First-principles data

When the (111) surface of cubic BaF2 (Fm-3m) is calculated with r2SCAN meta-GGA, the ionization energy is 7.62 eV.